DFT results

Within r²SCAN, YMg2Cu2 [I4/mmm] is found to have a lightness (L*) of 84, a CIE 1976 a* coordinate of 0.00, a CIELAB b* of 7 and a CIELAB chroma of 7.
Within r²SCAN, the Mössbauer signal from 99Ru nuclei in Nb$_{2}$Co$_{3}$Ru$_{3}$ [Pmmm] is found to have a mean IS (vs. metallic Ru) of 0.05 mm/s.
Ba4SeCl6 [Imm2] was studied in r2SCAN+rVV10 shifted to the HSE06 gap, where its RI (long-wavelength limit) equals 1.87, its optical permittivity ε$_{opt}$ equals 3.51, its real part of the complex refractive index at 589 nm equals 1.92, its long-wavelength birefringence equals 0.030, its refractive-index anisotropy at 589 nm equals 0.034 and its ν$_{d}$ equals 28.
C16H13BrO2S [P-1] was studied in r2SCAN+rVV10, where its S 3p PDOS per atom integrated over occupied states equals 2.8, its occupied S 3p band center relative to the valence band maximum equals -5.27 eV, its Br 4p PDOS per atom integrated over occupied states equals 5.0 and its occupied Br 4p band center relative to the valence band maximum equals -2.71 eV.